Calculated properties

[hybrid DFT (HSE06)] SnBaTe2 (P4/mmm) (remark: doubtful: it includes the strain energy of another functional's geometry): energy of mixing from SnTe and BaTe in the Fm-3m structure = 115.3 meV/atom